DFT results

| Crystal | Symmetry | Case | Functional | Remark | Result |
|---|---|---|---|---|---|
| (1 0 0)-oriented BaIrRhB₂ surface | I4̄m2 | slab thickness = 7.8 Å | HSE06 | - | density of states N(E) averaged over approximately E_F ± 0.2 eV 0.237 states/eV per atom |
| SrMg2H6 | P4/mmm | - | HSE06 | - | calculated max. energy gap near E_F 3.763 eV; calculated gap between the highest occupied and lowest unoccupied levels 3.763 eV |
| LaYScAlO6 | R3 | - | SevenNet-l3i5+D3(BJ) (machine-learned potential) | - | elastic stiffness coefficient c44 51.76 GPa; highest Gamma-point phonon wavenumber of the calculated cell 664.7 cm⁻¹; LaSc₂AlO₆–LaY₂AlO₆ mixing energy (R3 endmembers as reference) 51.11 meV atom⁻¹; isotropic Poisson ratio (VRH) 0.307; speed of sound (longitudinal, polycrystalline) 6.687 km/s; transverse sound velocity v_t of the polycrystalline aggregate 3.527 km/s |
| Sc₃CAs | Cmcm | neutral arsenic self-interstitial (Asᵢ), 30-atom simulation cell | r²SCAN | - | density of states N(E) averaged over approximately E_F ± 0.4 eV 0.598 states/eV per atom |
| (1 0 0)-oriented CsCuSe surface | Cmcm | slab thickness = 10.9 Å | mBEEF | doubtful: it includes the strain energy of another functional's geometry | E_surf 0.27 J/m^2 |
| (1 0 1)-oriented MnRu₅Ga₄ surface | P4/mmm | slab thickness = 11.7 Å | PBEsol | - | E_vac − E_F 4.19 eV |
| (0 0 1)-oriented BiAlO₃ surface | Pcca | slab thickness = 19.6 Å | MACE-MPA-0 (machine-learned potential) | - | E_surf 1.33 J/m^2 |
| MgTb | Pm3̄m | - | mBEEF | - | magnetic moment 3.23 μ_B/atom |